Calculations on tetragonal NbZrSi2O8 (space group I-4m2) (+1.2% uniaxial strain along [001]) with PBE yield an electronic density of states near the Fermi level (within about 0.4 eV) of 0.247 states/eV per atom.